According to r2SCAN molecular dynamics, the recoil ejection of HfF from the surface of reconstructed, initially unterminated m-HfO2(001) with 2 F substituting for each O (0.9 per nm²) (18.98 eV recoil along the outward surface normal applied to HfF as a unit, bridging ligands included, 5 Hf-O and 1 F-Hf surface bonds, Hf 1.20 Å beneath the topmost atom, 1.06 nm² supercell, T = 0 K, single MD trajectory, fragment taken as the kicked atoms with any ligands carried along, less any that detached) has a rise of the departing fragment (at 13.65 fs) of 0.57 Å, a rise of the departing fragment (at 24.95 fs) of 1.01 Å, a rise of the departing fragment (at 39.68 fs) of 1.52 Å, a rise of the departing fragment (at 55.91 fs) of 2.03 Å, a rise of the departing fragment (at 73.56 fs) of 2.53 Å and a rise of the departing fragment (at 95.94 fs) of 3.05 Å.